First-principles data

With G0W0@ωB97X-D3(BJ)//ωB97X-D3(BJ), we obtain for gaseous AsFBr (name: bromofluoroarsenic) (remark: not checked against measurements) a binding energy of occupied level 7, counted from the highest, with levels of like energy grouped of 15.2 eV, a binding energy of occupied level 8, counted from the highest, with levels of like energy grouped of 15.4 eV, a binding energy of occupied level 9, counted from the highest, with levels of like energy grouped of 15.7 eV, a binding energy of occupied level 10, counted from the highest, with levels of like energy grouped of 15.8 eV, a binding energy of occupied level 11, counted from the highest, with levels of like energy grouped of 19.7 eV and a binding energy of occupied level 12, counted from the highest, with levels of like energy grouped of 20.3 eV.
Calculations on surface Al–CH3CH(CH2)CH3 bond scission, Al(CH3CH(CH2)CH3)2(CH2CHCH2)* → Al(CH3CH(CH2)CH3)(CH2CHCH2)* + CH3CH(CH2)CH3*, on the Al-terminated (10-11) surface of Ni2Al3 with harmonic transition-state theory on optB88-vdW//rev-vdW-DF2 (remark: the same calculation in rev-vdW-DF2 missed its lab check on barriers; the barrier may be too low, as DFT didn't follow the whole path) yield a 200 °C forward rate constant, log10(k/s⁻¹) of 8.9, a 300 °C forward rate constant, log10(k/s⁻¹) of 9.5, a 400 °C forward rate constant, log10(k/s⁻¹) of 10.0, a common logarithm of the rate constant of the back reaction in s⁻¹ per site, at 300 °C and unit coverages of 4.4 and a log10 of the reactive sticking coefficient at 300 °C of 0.0.